DFT results

Zn8SeTe7 [Pmm2], +3.6% shear strain between [100] and [001] by r2SCAN meta-GGA (remark: doubtful) => extinction coefficient at 193 nm 2.305